Computed values

## ordered AlAs₀.₈₇₅Sb₀.₁₂₅ in Cm, monoclinic, indium substituting for aluminum (InAl) (site 5 of 8), substituted fraction x = 1/16
DD-RSH-CAM results
computed width of the largest electronic gap close to EF: 1.729 eV
computed energy gap between occupied and unoccupied states: 1.729 eV

## Sc₂TiVO₆ in R3, rhombohedral, neutral scandium-site vacancy (v(Sc)) (site 2 of 2), 40-atom supercell
HSE06 results
remark: not the ground state; doubtful: the run may have ended in a false, metastable or unconverged electronic or spin state
computed width of the largest electronic gap close to EF: 1.834 eV
computed energy gap between occupied and unoccupied states: 0.000 eV
largest atomic spin magnetic moment: 1.767 Bohr magnetons

## In₇P₃As₄ in Imm2, orthorhombic, neutral arsenic antisite on the indium site (AsIn) (site 2 of 4), 28-atom supercell
GW (G₀W₀@r2SCAN) results
computed width of the largest electronic gap close to EF: 0.392 eV
computed energy gap between occupied and unoccupied states: 0.392 eV

## ordered W₀.₅Mo₀.₅SSe, chlorine substituting for sulfur (ClS) (next to 2 Mo and 1 W) in a sheet, substituted fraction x = 1/12
HSE06 results
computed width of the largest electronic gap close to EF: 1.823 eV
computed energy gap between occupied and unoccupied states: 0.000 eV

## Li₂CaPbCl₆ in R3, rhombohedral, neutral lead antisite on the lithium site (PbLi) (site 2 of 2), 30-atom supercell
LDA results
computed width of the largest electronic gap close to EF: 2.340 eV
computed energy gap between occupied and unoccupied states: 0.296 eV

## Ba2SiS4 in Ama2, neutral S-on-Si antisite, 28-atom cell
DD-PBE0 results
computed width of the largest electronic gap close to EF: 2.954 eV
computed energy gap between occupied and unoccupied states: 2.954 eV

## Ba₄SbTe₂Cl in I4/mmm, tetragonal, bromine substituting for chlorine (BrCl), substituted fraction x = 1/5
HISS results
computed width of the largest electronic gap close to EF: 1.347 eV
computed energy gap between occupied and unoccupied states: 1.347 eV

## Ga₂SnTe in I4̄2d, tetragonal, cadmium substituting for gallium (CdGa), 6.25% Cd-doped
HSE06 results
computed width of the largest electronic gap close to EF: 0.264 eV
computed energy gap between occupied and unoccupied states: 0.000 eV